Simulation summary

10^20.2 cm⁻³ Al-doped 4H-SiC from growth at 2000 °C and anion share 1; HSE06 defect energies in mass action; log10 of the p-type carrier density in 1/cm³: 19.21; log10 of the number of compensating elementary charges per cm³: 17.4; supersaturation Δμ: 0.103 eV
tetragonal PdHo2BaO5(101) surface [P4/mbm]; DFT-r2SCAN; E_surf: 1.4 J/m2
cubic PtMnSb [F-43m]; DFT-r2SCAN; ρ: 10.30 g/cc; decomposition energy (negative if stable): -40 meV/atom; E_coh: 4.43 eV per atom; total DOS at the Fermi energy: 0.30 per eV per atom [expt.: density = 10.38 g/cm³ (C1b, slowly cooled from 850 C, ordered)]
monoclinic ordered HfNI0.5Br0.5 [P21/m]; r2SCAN+D4; net spin moment: 0.0 μB/atom
monoclinic BaNa2CsH5 [C2]; DFT-r2SCAN; ρ: 2.90 g/cc; decomposition energy (negative if stable): 30 meV/atom; E_coh: 2.21 eV per atom
rhombohedral HfCu2Br6 [R-3]; r2SCAN+D4; net spin moment: 0.0 μB/atom
tetragonal Pd2SrAs2 [I4/mmm]; DFT-r2SCAN; volume per atom: 20 Å³/atom
orthorhombic ordered Ga0.5Al0.5Te0.5Se0.5 [Fmmm]; r2SCAN+D4; theoretical band gap: 0.3 eV